Simulation summary

## Si–Ge bond cleavage in Si(GeH3)2(OH)-GeH3 (a cluster model of SiGe) by F⁻ in aqueous solution, 3 further explicit waters, etchant at 1 mol/L, associative path
ωB97M-V/C-PCM//B3LYP-D4 results
remark: this method missed its lab check; the change with temperature is unreliable; ωB97M-V's barriers for Ge and SiGe are far above those from measured etch rates
log10 of the pseudo-first-order Eyring rate constant per bond in s⁻¹ at 80 °C and 1 mol/L etchant: 6.0

## co-substituted Mg/Hf pair on two Al sites at the 180° ferroelectric domain wall parallel to (10-10) in wurtzite AlN, the zigzag inversion boundary IDB*, charge 0, defect at (0.333, 0.667, 0) and (-0.667, -0.333, 0) of the non-polar parent's cell, one defect per 93 Å² of wall
r²SCAN+rVV10 results
d_min(Hf) in the preferred domain: 1.97 Å
net Bader charge of Hf in the lower-energy domain: 2.32 e

## polar o-HfO2 with 3.12% of the cations replaced by Be and 1.56% of the O sites left vacant as compensation, (001) film at -2% biaxial strain, one quasi-random Hf31BeO63 cell, single domain, axis 1 the long one and 3 along the polarization as counted from fluorite
r²SCAN+rVV10 results
remark: not checked against measurements
elastic stiffness coefficient c44 (Voigt notation): 96 GPa
elastic stiffness coefficient c55 (Voigt notation): 101 GPa
elastic stiffness coefficient c66 (Voigt notation): 145 GPa

## Si-C cleavage by F⁻(aq) in Si(OH)3-CH2SiH3 (cluster model for SiC or SiCO), 3 further explicit waters, etchant at 1 mol/L, associative path
PBE0-D3(BJ)/SMD//B3LYP-D4 results
remark: this method missed its lab check; in ωB97M-V/SMD it lies below a neighboring minimum, so is no barrier from that side
relative Gibbs energy of TS1 (Si-F formation, 25 °C, separated reactants taken as zero): 50.5 kJ/mol

## reaction Ru(Cp)* → Ru(cyclo[CCHCHCHCH])* + H* on Ru(10-15)
harmonic transition-state theory on optB88-vdW//rev-vdW-DF2 results
remark: the same calculation in rev-vdW-DF2 missed its lab check on barriers; the barrier may be far too high, as the path may not begin at the reactant's lowest pose
log10 kf(200 °C) in s⁻¹: 3.1
log10 kf(300 °C) in s⁻¹: 4.9
log10 kf(400 °C) in s⁻¹: 6.2
log10(k_rev/s⁻¹) at 300 °C, per site at unit coverages: 4.6

## amorphous HfO2 with 6.7×10¹⁴ OH/cm², reaction [CH3S]* + HfCp(NMe2)3 → NMe2* + [CH3S]Hf(C5H5)(NMe2)2 (HfCp(NMe2)3 = (cyclopentadienyl)tris(dimethylamido)hafnium) at a full inhibitor layer of methanethiol (bound by MeSH + OH* → CH3S* + H2O; 3.3 per nm²), less one molecule per cell,, 1.19 nm² cell, gas at 10 Pa
transition-state theory on ωB97M-V//r²SCAN+rVV10 results
remark: not checked against measurements; one patch of a glass that a learned potential made; with estimated vibrations
log10(r_net / s⁻¹) per site at 150 °C, competing reactions neglected: -4.4
log10(r_net / s⁻¹) per site at 250 °C, competing reactions neglected: -4.1
log10(r_net / s⁻¹) per site at 350 °C, competing reactions neglected: -4.2

## the gas-phase dissociative electron attachment e⁻ + CrO2Cl2 → CrO2Cl + Cl⁻
r²SCAN-D4//ωB97X-D3(BJ) results
remark: not checked against measurements; the double hybrid and the other functionals disagree
reaction threshold energy from thermochemistry at 0 K: -0.16 eV

## gaseous NbO2Br, name: bromodioxoniobium
ωB97M-V without VV10//ωB97X-D3(BJ) results
remark: not checked against measurements
rotationally averaged electronic polarisability in the static limit: 9.32 Å^3

## AlN, Al-on-N antisite, charge +1, spin 3/2, about C3v symmetry, nucleus: N with 4 Al at 1.86 to 1.91 Å, 3.19 Å from the atom with the most spin, mean of 6 alike
r²SCAN on HSE06 geometries results
remark: in a test radical the isotropic part was over 25% off the all-electron value
isotropic ¹⁴N hfcc: 5.89 MHz
dipolar hyperfine coupling T of ¹⁴N (A∥ = A_iso + 2T): 1.10 MHz

## gas-phase dissociation SiMe⁻ → Si + CH3⁻
ωB97M-V//ωB97X-D3(BJ) results
remark: not checked against measurements
0 K dissociation energy: 3.68 eV

## HF-assisted hydrolysis of the Si-F bond of SiH2(SiH3)-F (cluster model of halogen-etched Si) in water, 3 further explicit waters, etchant at 1 mol/L, associative path
B3LYP-D4/C-PCM results
remark: this method missed its lab check
ΔG(lower → upper point) at T = 25 °C using the barrier-determining pair from ωB97M-V: 68.7 kJ/mol

## V_N defect in the TiN(001)–a-Al2O3–TiN(001) sandwich, in the electrode's outer plane at interface 1, at a site bonded to 1 Al + 5 Ti, 8.6×10¹³ per cm²
DFT-PBEsol results
remark: one site in one model; not checked against measurements
formation energy at the metal gate Fermi level, chemical potential from N2 molecules: 3.41 eV